| formula | system | functional | remark | result |
|---|---|---|---|---|
| densified non-crystalline SiO2 | one CO molecule | r2SCAN+rVV10 | not checked against measurements; the glass is a bond-switching model | activation energy for permeation, from the gas phase to the top of the easiest path through the glass (median of 5 cells) 1.84 eV; ZPE-corrected permeation barrier (highest point on the lowest-barrier path through the glass, relative to the free gas, median of 5 cells) 1.91 eV; migration barrier from the lowest-energy site to the highest saddle point on the most favorable path through the glass, median across 5 simulation cells 1.93 eV; ZPVE-corrected diffusion energy barrier (top of the easiest percolation path through the glass, lowest-energy site taken as zero, median over 5 cells) 1.96 eV |
| porous OSG (SiCOH) with CH3/Si = 2/3 (Si27C18O45H54 cell) | one H2O molecule, closest guest–host pair H···O at 2.08 Å, in one cell's bottleneck centred 2.9 Å from the nearest atom of the glass without the guest | rev-vdW-DF2 on r2SCAN+rVV10 geometries | the same calculation in r2SCAN+rVV10 missed its lab check on average over such films; the glass is a bond-switching model; a lower path may be missing | E_a for permeation (highest transition state on the easiest route through the glass vs. the free gas) -0.23 eV; diffusion barrier (highest point on the lowest-barrier path through the glass, relative to the lowest-energy site) 0.22 eV |